Q: What does HISS give for N substituting for O near the a-SiO<sub>2</sub>/a-InGaZnO<sub>4</sub> interface (mixed Ga/In/Si coordination (1/1/1), 0.8 Å inside a-InGaZnO<sub>4</sub> from interface 1) (remark: one site in one model; shallow levels aren't counted; includes a wider rearrangement of the stack; a more oxidized form may be more stable)?
A: The equilibrium charge state for E<sub>F</sub> = E<sub>VBM</sub> of a-InGaZnO<sub>4</sub> is 5 e and the charge state of lowest formation energy at the conduction band minimum of amorphous InGaZnO<sub>4</sub> is -1 e.